Calculated properties

We ran r2SCAN+rVV10 on C4H9FNO3P [#19] and found that its calculated bandgap is 6.18 eV.
When B1 Fe1 H1 K1 O9 P2 [#14] is calculated with r2SCAN+U, the B quadrupolar coupling magnitude is 0.212 MHz and the highest zero-field quadrupole resonance frequency of the B nuclei is 0.114 MHz.
When Mg1 Sb2 Zr6 [#189] is calculated with r²SCAN, the shortest Mg–Zr distance is 2.76 Å and the shortest Zr–Sb distance is 2.96 Å.
We ran r2SCAN+rVV10 on Cl2 F1 Fr3 [#164] and found that its mh* (ab plane) is 4.4 m0 and its hole effective mass along [001] is 4.2 m0.
We ran r²SCAN on C3 Nb2 Ta2 [#12] (remark: metallic, and in good metals electrons carry most of the heat) and found that its electronic thermal conductivity at room temperature from the Wiedemann–Franz law (PBEsol) is 37 W/mK, its B/G is 1.70, its longitudinal sound velocity vL is 6.55 km s⁻¹, its sound velocity vT (shear mode) is 3.76 km s⁻¹, its Debye velocity is 4.17 km s⁻¹, its Debye temperature θD is 536 K and its minimum lattice thermal conductivity is 1.5 W/mK.
We ran r²SCAN on In2 Pd3 Zn1 Zr3 [#38] and found that its maximum ρλ over the transport axes is 121 ×10⁻¹⁶ Ω m².
When Cu2 Ge3 Y2 [#63] is calculated with r²SCAN, the ⟨ε2^inter⟩ (800–2500 nm) is 24.
We ran r²SCAN on Al2 Ba2 Ir1 [#166] and found that its maximum ρλ over the transport axes is 356 ×10⁻¹⁶ Ω m².